[HSE06] α-gallium(III) fluoride: calculated least direct gap = 7.90 eV; vs expt.: band gap = 9.6 eV (rhombohedral)
[r2SCANh] rhombohedral Ca1 Co1 I4 Sb1 Sc2 [R3m, #160]: formation energy = -1.3 eV per atom
[r²SCAN] trigonal SiC (carborundum) [P-3m1, #164]: density = 3.17 g/cm³, cohesive energy = 6.34 eV/atom; vs expt.: SiC (6H, P63mc): density = 3.211 g/cm³ (300 K); SiC (phase not stated): cohesive energy = 6.15 eV per atom
[HSE06] monoclinic Ag1 Ga2 Li1 O4 [Pc, #7]: magnetic moment = 0.0 μB per atom
[r²SCAN] In2TeO5 [Pnma]: formation energy = -1.5 eV per atom
[r2SCAN+rVV10] tetragonal B2 Fr1 Ir2 [I4/mmm, #139]: calculated band gap = 0.0 eV
[r²SCAN] orthorhombic BaZnO2 (barium zinc oxide) [Cmcm, #63], (021) face (remark: on (021), next to Ba and O): barrier to splitting gaseous H2 in r2SCAN = 0.03 eV, barrier to splitting adsorbed H2 in r2SCAN = 0.18 eV, transition-state energy for splitting H2 in r2SCAN = 0.03 eV, energy of H2's fragments side by side in r2SCAN = -0.50 eV
[r²SCAN] orthorhombic Cd2 N3 Ta1 [Cmc2_1, #36]: volume = 15 Å³ per atom